Calculated properties

formula & method & relative energy vs. the P63/mmc polymorph [meV atom⁻¹] \\
\hline
delafossite copper(I) gallium oxide & RPA@r²SCAN & -4.32 \\